DFT results

HISS predicts that Ge on Si's site near the interface of amorphous SiO2 on amorphous InGaZnO4 (5.7 Å into the amorphous SiO2 from interface 2, at a site bonded to 4 O) (remark: one site in one model; shallow levels aren't counted) has a stable charge state across the a-InGaZnO4 band gap of 0.00 e.